Within HISS, Cd2MnSe3 (P6_3mc, no. 186) (cell parameters taken from Cd2MnS3) is found to have a calculated electronic band gap of 2.1 eV.
In2Ga2S5Se (C2, no. 5) was studied in r2SCAN, where its calculated electronic band gap equals 0.5 eV.
Within PBEsol0, LiH2I (Pmmn, no. 59) is found to have a calculated electronic band gap of 5.9 eV.
Within LAK, TiSnSe4 (P222_1, no. 17) is found to have a calculated electronic band gap of 1.5 eV.
Within PBEsol, Cd3ZnSeTe3 (R3m, no. 160) (under biaxial strain of -1.5% in the (10-10) plane) is found to have a calculated electronic band gap of 0.4 eV.
Within LDA, In4BiSb3 (P-43m) is found to have a calculated electronic band gap of 0.0 eV.
RbNaSn2Cl6 (R3, no. 146) was studied in HSE06, where its calculated electronic band gap equals 4.0 eV.
LiAgAl2Se4 (I-42m, no. 121) (+5.4% shear deformation between [110] and [001]) was studied in HSE06, where its calculated electronic band gap equals 2.5 eV.
Rb2PdS2 (Immm) was studied in HSE06, where its calculated electronic band gap equals 2.3 eV.
Within HSE06, NbAl (Fd-3m, no. 227) (cell parameters taken from WAl) is found to have a calculated electronic band gap of 0.0 eV.
Within HSE06, CoNiIr4 (P4/mmm, no. 123) is found to have a calculated electronic band gap of 0.0 eV.
Y3LuB4 (Cm, no. 8) was studied in HSE06, where its calculated electronic band gap equals 0.0 eV.
Cd2MgBeS2Se2 (Pm) was studied in HSE06, where its calculated electronic band gap equals 2.8 eV.
NaMgBN2 (I-4m2) (-2.25% uniaxial strain along [001]) was studied in HSE06, where its calculated electronic band gap equals 3.0 eV.
Zr2WIn (P4/mmm, no. 123) was studied in HISS, where its calculated electronic band gap equals 0.0 eV.
Within HSE06, PbZnS2 (Pmn2_1, no. 31) (pressure: 1 GPa) is found to have a calculated electronic band gap of 0.9 eV.
Within HSE06, YScB4 (P6/mmm, no. 191) is found to have a calculated electronic band gap of 0.0 eV.
Hf3S4Se2 (P3m1, no. 156) was studied in evGW0@r2SCAN, where its calculated electronic band gap equals 1.7 eV.
BeAg2GeS4 (I-4, no. 82) was studied in r2SCAN+D3(BJ)-ATM, where its calculated electronic band gap equals 2.0 eV.
Within AM05, HfZrSi2O8 (I-4, no. 82) (under biaxial strain of -1.2% in the (001) plane) is found to have a calculated electronic band gap of 4.4 eV.
SrMoF6 (I4/m) (+2% uniaxial strain along [110]) was studied in HSE06, where its calculated electronic band gap equals 2.2 eV.
Within PBEsol+SOC, YHfZr2 (P4/mmm, no. 123) is found to have a calculated electronic band gap of 0.0 eV.
Within HSE06, GaAl3N3P (Cm, no. 8) (under biaxial strain of +3% in the (010) plane) is found to have a calculated electronic band gap of 0.0 eV.
Within HSE06, YBO3 (Pnma) is found to have a calculated electronic band gap of 5.8 eV.
In the lab, unstrained MoB (α, I41/amd) shows a band gap of 0 eV (metallic, no gap). molybdenum monoboride (MoB) (I4_1/amd, no. 141) (+1.6% biaxial (100) strain at constant perpendicular cell length) was studied in HSE06, where its calculated electronic band gap equals 0.0 eV.
AgAlSiSe4 (I-4, no. 82) (uniaxial strain ∥ [001]: +1%) was studied in HSE06, where its calculated electronic band gap equals 2.9 eV.
Within PBEsol, Y3CuSnS7 (P6_3, no. 173) (under biaxial strain of +3% in the (0001) plane) is found to have a calculated electronic band gap of 1.8 eV.
Within HSE12s, NiSn (P2_13, no. 198) is found to have a calculated electronic band gap of 0.0 eV.
Within HSE06, AgMn2InTe4 (I-42m) is found to have a calculated electronic band gap of 2.1 eV.
CaIrP (P-6m2, no. 187) was studied in LDA, where its calculated electronic band gap equals 0.0 eV.
In experiments on LiGaTe2 (chalcopyrite, I-42d), the band gap is 2.31 eV. lithium gallium telluride (LiGaTe2) (P3m1, no. 156) was studied in revTPSS, where its calculated electronic band gap equals 0.0 eV.
Within GW (G0W0@r2SCAN), P2S3 (Pnma) is found to have a calculated electronic band gap of 1.3 eV.